DFT results

When ScSe2 (C2/m) is calculated with evGW0, the calculated energy gap is 1.51 eV.
When Li2BeGeS4 (I-4) is calculated with DD-r²SCANH with spin-orbit coupling, the calculated energy gap is 4.57 eV.